Computed values

Task: estimate the r2SCAN+rVV10 result for perovskite BaZrO3 with 2 Ga for Zr and 1 O vacancy in 8 formula units (lowest arrangement found, stress-free, space group Amm2) (remark: not checked against measurements; its symmetry isn't settled).
Answer: O-projected weight of the valence band edge 0.99

Task: estimate the r2SCAN+rVV10 result for anatase TiO2 with 1 Dy for Ti and 1 F for O in 16 formula units (lowest arrangement found, stress-free, space group Pm) (remark: not checked against measurements; functionals give different space groups; 4f levels left out).
Answer: O-projected weight of the valence band edge 0.95 and CBM Ti fraction 0.97

Q: What does r2SCAN+rVV10 give for perovskite-phase CaTiO<sub>3</sub> with Na occupying 2 of the Ca sites and Ta occupying 2 of the Ti sites in 8 formula units (single SQS, zero stress, space group P1) (remark: not checked against measurements)?
A: The O-projected weight of the valence band edge is 0.95, the CBM Ti fraction is 0.84, the CBM Ta fraction is 0.08 and the CBM O fraction is 0.06.

Task: estimate the r2SCAN+rVV10 result for Sr-deficient perovskite SrZrO<sub>3</sub> with 1 Sr-site vacancy and 2 Sr-site Nd per 8 f.u. (most stable of the arrangements considered, mechanically free, symmetry Pm) (remark: not checked against measurements; 4f levels left out).
Answer: O-projected weight of the valence band edge 0.96, CBM Zr fraction 0.82, CBM O fraction 0.08 and CBM Sr fraction 0.08

Q: What does r2SCAN+rVV10 give for the anatase polymorph of TiO<sub>2</sub> doped substitutionally with 1 Bi (for Ti) and interstitially with 1 H per 16 formula units (most stable of the arrangements considered, mechanically free, symmetry Pm) (remark: not checked against measurements)?
A: The O-projected weight of the valence band edge is 0.69, the Bi-projected weight of the valence band edge is 0.23, the Ti-projected weight of the valence band edge is 0.08 and the CBM Ti fraction is 0.97.